First-principles data

1. La₆P₃As₂Bi in P-1, neutral arsenic monovacancy, relative to the pure elements, supercell of 36 atoms: LDA (remark: doubtful: it includes the strain energy of another functional's geometry) formation enthalpy 3.02 eV